DFT results

We ran DFT (LDA) on chalcopyrite MgSiAs2 in I-42d and found that its cell volume per atom is 23 Å³/atom.